According to DD-RSH-CAM, SrHfO3 [Cmcm] has a computed largest energy gap near the Fermi level of 7.077 eV and a computed electronic gap between occupied and empty levels of 7.077 eV. In experiments on SrHfO3 (cubic perovskite, Pm-3m), the band gap is 6.1 eV.

At the hybrid DFT (HSE06) level, rutile O$_2$Sn shows a computed largest energy gap near the Fermi level of 2.844 eV and a computed electronic gap between occupied and empty levels of 2.844 eV. In experiments on it, the band gap is 3.5 eV (rutile).

At the PBE0 level, C$_5$Si$_3$Ti$_2$ [Imm2, No. 44] shows a computed largest energy gap near the Fermi level of 2.305 eV and a computed electronic gap between occupied and empty levels of 2.305 eV.

At the DFT (r2SCAN) level, a neutral missing cesium atom in Cl$_2$Cs [P$\bar{1}$, No. 2] (calculated in a cell of 30 atoms) shows a computed largest energy gap near the Fermi level of 2.067 eV and a computed electronic gap between occupied and empty levels of 0.286 eV.

At the BEEF-vdW level, a neutral Sb vacancy in Ba2AgSbO6 [I4/m] (50-atom cell) (remark: doubtful) shows a computed largest energy gap near the Fermi level of 0.268 eV.

According to DFT (r2SCAN), Ni substituting for Si in Ba3SiO5 [I4/mcm] (1 in 4) has a computed largest energy gap near the Fermi level of 2.644 eV and a computed electronic gap between occupied and empty levels of 0.000 eV.

At the HSE06+SOC level, CrPSe$_4$ [P$\bar{1}$, No. 2] shows a computed largest energy gap near the Fermi level of 1.371 eV, a computed electronic gap between occupied and empty levels of 1.371 eV, a max. atomic spin moment m$_s$ of 3.191 μ_B and a largest orbital moment magnitude on any atom of 0.018 μ_B.

According to DD-r²SCANH, a neutral missing aluminum atom (site 3 of 3) in Al$_5$Ga$_2$P$_7$ [Imm2, No. 44] (calculated in a cell of 28 atoms) (remark: doubtful: the moment doesn't fit the electron count, so bands are partly filled on this k-mesh) has a computed largest energy gap near the Fermi level of 1.203 eV, a computed electronic gap between occupied and empty levels of 0.000 eV, a net spin magnetization integrated over the cell of 1.5 μ_B and a max. atomic spin moment m$_s$ of 0.223 μ_B.

According to revPBE0, Cd2Zn3O5 [R-3m] has a computed largest energy gap near the Fermi level of 2.378 eV and a computed electronic gap between occupied and empty levels of 2.378 eV. Measurements on Cd0.4Zn0.6O (alloy, wurtzite, P63mc) find an optical gap of 2.95 eV (direct, electrodeposited polycrystalline film, optical transmission).

At the DFT (r2SCAN) level, vanadium at the titanium position (site 3 of 3) in HfMg$_2$O$_{10}$Ti$_3$ [Cm, No. 8] (16.7% V substitution) (remark: doubtful) shows a computed largest energy gap near the Fermi level of 1.845 eV.

According to DFT-LDA, carbon at the sulfur position (site 3 of 3) in wurtzite-stannite Cu$_2$HgS$_4$Si (12.5% C substitution) (remark: doubtful) has a computed largest energy gap near the Fermi level of 0.441 eV.

According to HSE06+D3(BJ), TeS [P212121] has a computed largest energy gap near the Fermi level of 1.516 eV and a computed electronic gap between occupied and empty levels of 1.516 eV.

At the DD-r²SCANH level, Cd substituting for Na in NaBTiO4 [I-4] (1 in 5) shows a computed largest energy gap near the Fermi level of 4.067 eV, a computed electronic gap between occupied and empty levels of 2.585 eV, a net spin magnetization integrated over the cell of 1 μ_B and a max. atomic spin moment m$_s$ of 0.352 μ_B.

According to DFT-LDA, Bi substituting for Zr (next to 2 S and 4 Se) in HfZr3S3Se5 [Cm] (1 in 6) has a computed largest energy gap near the Fermi level of 0.478 eV and a computed electronic gap between occupied and empty levels of 0.000 eV.

At the M06-SX level, a neutral Te vacancy (next to 3 Cd and 3 Pb) in Pb2CdSeTe2 [P3m1] (24-atom cell) shows a computed largest energy gap near the Fermi level of 0.636 eV and a computed electronic gap between occupied and empty levels of 0.290 eV.

At the hybrid DFT (HSE06) level, a neutral missing silicon atom (site 2 of 2) in C$_2$Ge$_2$Si$_3$Sn [C2, No. 5] (calculated in a cell of 32 atoms) shows a computed largest energy gap near the Fermi level of 0.254 eV and a computed electronic gap between occupied and empty levels of 0.000 eV.

At the DFT (r2SCAN) level, a neutral missing carbon atom in Al$_2$CO [P$\bar{4}$m2, No. 115] (calculated in a cell of 32 atoms) shows a computed largest energy gap near the Fermi level of 0.499 eV and a computed electronic gap between occupied and empty levels of 0.000 eV.

According to DFT (r2SCAN), In substituting for Cd (site 2 of 3) in Cd3Zn4Te7 [R3m] (1 in 9) has a computed largest energy gap near the Fermi level of 1.043 eV and a computed electronic gap between occupied and empty levels of 0.000 eV.

At the ωB97X level, BaSc2O4 [Cmcm] shows a computed largest energy gap near the Fermi level of 9.311 eV and a computed electronic gap between occupied and empty levels of 9.311 eV.

According to hybrid DFT (HSE06), a neutral Zn interstitial in Cd3ZnS4 [Amm2] (32-atom cell) has a computed largest energy gap near the Fermi level of 1.070 eV and a computed electronic gap between occupied and empty levels of 0.990 eV.

According to DFT-LDA, a neutral Sb vacancy in K4Ag2SbBi [Amm2] (32-atom cell) (remark: doubtful) has a computed largest energy gap near the Fermi level of 0.654 eV.

According to hybrid DFT (HSE06), a neutral missing lithium atom (site 2 of 2) in BiLaLi$_2$Se$_4$ [P2/m, No. 10] (calculated in a cell of 32 atoms) has a computed largest energy gap near the Fermi level of 1.873 eV and a computed electronic gap between occupied and empty levels of 0.000 eV.

At the hybrid DFT (HSE06) level, a neutral missing fluorine atom in F$_2$MgMnO$_8$P$_2$V [P$\bar{1}$, No. 2] (calculated in a cell of 30 atoms) (remark: doubtful) shows a computed largest energy gap near the Fermi level of 1.435 eV.

At the DFT (r2SCAN) level, a neutral Pb-on-Mg antisite (next to 4 S and 2 Se) in Mg2Pb4S5Se [Pmm2] (24-atom cell) shows a computed largest energy gap near the Fermi level of 0.687 eV and a computed electronic gap between occupied and empty levels of 0.687 eV.